a-InGaZnO4 (cooling rate 270 K/ps), O atom (bonded to 2 In and 2 Zn; 3.24 Å from the defect) at interstitial H (charge +1; as a hydroxyl; nearest metals Zn at 2.3 Å, In at 2.5 Å, Zn at 2.8 Å, In at 2.9 Å and Zn at 3.1 Å) by DFT (r2SCAN) (remark: such values missed their lab check; a learned potential made the glass; the sign means little, as η is near 1) => ¹⁷O QCC (C_Q) 1.75 MHz, asymmetry parameter η of the electric field gradient tensor 0.93
monoclinic HfO2, H(i)–Sr(Hf) complex, μ_tot(q = +1) = 0 μB, μ_tot(q = 0) = 1 μB by DD-r2SCAN (remark: one charge is never the lowest (negative U)) => ΔQ in the one-dimensional configuration coordinate diagram (+1/0) 5.29 amu^½ Å, ΔR_max between charge states +1 and 0 0.55 Å
reaction Cu(hfac)(vtms)* → Cu(vtms)* + hfac* on Cu(111), hfac: hexafluoroacetylacetonate, vtms: vinyltrimethylsilane, SiC5H12 by harmonic transition-state theory on rev-vdW-DF2 (remark: this method missed its lab check on barriers) => log10 k_fwd (s⁻¹) at 200 °C 10.7, log10 k_fwd (s⁻¹) at 300 °C 11.3, log10 k_fwd (s⁻¹) at 400 °C 11.7, reactive sticking coefficient at 300 °C (log10) 0.0
amorphous SiO2 with 4.1 OH/nm², reaction O-H* + Hf(NEtMe)4 → O-Hf(NEtMe)3* + HNEtMe (Hf(NEtMe)4 = tetrakis(ethylmethylamido)hafnium) at a full inhibitor layer of bis(dimethylamino)dimethylsilane (bound by SiMe2(NMe2)2 + H* → SiC4H12N* + C2H7N; 2.1 per nm²), less one molecule per cell,, lateral cell area: 1.45 nm² by rev-vdW-DF2//r2SCAN+rVV10 (remark: not checked against measurements; one patch of a glass that a learned potential made; the reference layer relaxed to a lower form; the slab has a lower form) => energy of the transition state with respect to the separated reactants -0.47 eV, activation energy E_a referenced to the adsorbed state 0.38 eV, ΔE, separated reactants → adsorbed products -1.64 eV, net reaction energy with reactants and products at infinite separation -1.24 eV
Ge(100)-(2×1) with one Cl on each dimer atom and adsorbed SiH3(NiPr2), molecular adsorbate, areal density 0.78 nm⁻² by r2SCAN+rVV10 (remark: not checked against measurements; at best metastable, as a reacted form is lower in r2SCAN+rVV10) => adsorption energy (negative if bound) -0.43 eV
gaseous CrO2Cl⁺, singlet, cation of: chlorodioxochromium by ωB97X-D3(BJ) => harmonic vibrational frequency of mode 1 of 6 (ascending order) 223 cm-1, harmonic vibrational frequency of mode 2 of 6 (ascending order) 250 cm-1, harmonic vibrational frequency of mode 3 of 6 (ascending order) 429 cm-1, harmonic vibrational frequency of mode 4 of 6 (ascending order) 580 cm-1, harmonic vibrational frequency of mode 5 of 6 (ascending order) 1172 cm-1, harmonic vibrational frequency of mode 6 of 6 (ascending order) 1198 cm-1
Ru (P63/mmc), freestanding 0.7-nm-thick (10-10)-oriented thin film, ordered nitrogen adlayer of 8.7 atoms per nm² on top of a slab of 6 atomic layers, each face cut at a plane of ruthenium 0.78 Å above the next plane by DFT (r2SCAN) (remark: magnetic here, unlike the bulk, perhaps spuriously) => relaxed interlayer spacing d_1,2 (layers numbered from the top) 0.717 Å, relaxed interlayer spacing d_2,3 (layers numbered from the top) 1.642 Å, relaxed interlayer spacing d_3,4 (layers numbered from the top) 0.722 Å
p(2×2) asymmetric-dimer reconstruction of clean Si(100), surface Si atom (bonded to 3 Si, and to P of the adsorbate; 0.5 Å below the adsorbate-free surface's top heavy atom) beside intact adsorbed PCl3, adsorption density 0.85 nm⁻² by r2SCAN on r2SCAN+rVV10 geometries (remark: at best metastable, as a reacted form is lower) => atoms-in-molecules (AIM) charge on Si in the ground state 0.03 e, final-state Bader charge of Si, including the core-hole charge -0.83 e
a-Si3N4 surface bearing 4.3 NH2 groups and 4.3 NH groups per nm², reaction Mo(MeCp)(CO)2(NO) → Mo(MeCp)(CO)(NO)* + CO (Mo(MeCp)(CO)2(NO) = dicarbonyl(methylcyclopentadienyl)(nitrosyl)molybdenum) at a full inhibitor layer of acetylacetone (enol) (bound by Hacac + NH2* → C5H7O2* + NH3; 3.4 per nm²), less one molecule per cell,, 1.16 nm² supercell, gas pressure 10 Pa by transition-state theory on ωB97M-V//r2SCAN+rVV10 (remark: not checked against measurements; an unconfirmed saddle; its edge-sharing tetrahedra may be unusually reactive; one patch of a glass that a learned potential made; the slab has a lower form; with estimated vibrations) => log10 of the rate constant from the adsorbed state in s⁻¹ at 250 °C -8.8
thermal ALD of Mo on Mo(110) using MoI4 and SiH4, doses: 10 Pa for 2 s then 100 Pa for 10 s, with 5 s purges by a mean-field microkinetic model on RPBE//rev-vdW-DF2 (worse than guessing on published processes) (remark: this model missed its lab check) => ALD window start temperature (temperature scan 50 to 400 °C) 175 °C, upper temperature limit of the ALD window (scanned from 50 to 400 °C) 225 °C
clean TiN(100) surface, ordered monolayer of the thiol C8H18S (R-SH → RS* + ½ H2, R = octyl) by optB88-vdW on rev-vdW-DF2 geometries (remark: this kind of calculation missed its lab check) => most favourable monolayer density in terms of energy per molecule (of 3.2, 3.74 and 4.48) 4.48 molecules/nm²
gaseous RuCpCl(CO)⁺, doublet, cation of: carbonylchloro(cyclopentadienyl)ruthenium by ωB97X-D3(BJ) => min. Ru-C distance (centre to ligand) 2.009 Å, maximum Ru–C distance (central atom to ligand) 2.214 Å, internuclear separation R(Ru–Cl) 2.185 Å, ∠C–Ru–Cl 103 °, ∠(C–Ru–Cp_cent) 124 °, ∠(Cl–Ru–Cp_cent) 134 °
hydroxylated α-Al2O3(0001), with 15.3 bridging OH per nm², C atom (in C10H14IrO4; bonded to 3 H and C; one of 4 alike) of the adsorbed product of the step O-H* + Ir(acac)3 → O-Ir(acac)2* + Hacac, coverage 0.73 per nm² by r2SCAN+rVV10 (remark: the product may have lower forms) => d(C–H) 1.09 Å, bond distance R(C–C) 1.50 Å, height relative to the topmost heavy atom of the surface before adsorption 4.2 Å
gaseous ScCl3(C2H4), name: trichloro(ethylene)scandium by ωB97X-D3(BJ) => ZPE 1.557 eV
the reaction CHNH* → CH* + NH* on Si-terminated C54-TiSi2(111) by harmonic transition-state theory on rev-vdW-DF2 (remark: this method missed its lab check on barriers; the surface itself rearranges) => log10 k_fwd (s⁻¹) at 200 °C 3.2, log10 k_fwd (s⁻¹) at 300 °C 4.9, log10 k_fwd (s⁻¹) at 400 °C 6.2, log10 of the reverse rate constant in s⁻¹ at 300 °C, per site at unit coverages 0.7
amorphous InGaZnO_x (In/Ga/Zn molar ratio 5/1/3), O atom (bonded to 2 In and 1 Zn; 2.81 Å from the defect) at interstitial H (charge -1; as H on metal; nearest metals In at 2.0 Å, In at 2.0 Å, Zn at 2.4 Å, Zn at 2.8 Å and In at 3.6 Å) by DFT (r2SCAN) (remark: not checked against measurements; a learned potential made the glass; usually not the lowest form at this charge; without the cell's charged background, about 0.2 eV higher per unit of positive charge; with the core hole its sign may differ) => O 1s binding energy shift in the initial-state approximation, relative to the O mean in the pristine film -0.51 eV, O 1s BE shift (initial state only, same atom, defective minus pristine) 0.05 eV
non-defective Zn–O linkage near the a-SiO2/a-InGaZnO4 heterointerface (model 2), 0.1 Å into the amorphous SiO2 from interface 1, total charge 0, reaction: Zn-O + H2 → Zn-H + H-O by RPBE + transition-state theory with a kT/h prefactor (remark: one path at one site in one model; may include a change elsewhere in the stack; not checked against measurements) => log10 of the ZPE-corrected forward rate constant in s⁻¹ at 125 °C -4.5, log10 of the ZPE-corrected forward rate constant in s⁻¹ at 400 °C 2.9, zero-point-corrected log10 of the reverse reaction rate in s⁻¹ at 125 °C -2.8, zero-point-corrected log10 of the reverse reaction rate in s⁻¹ at 400 °C 3.8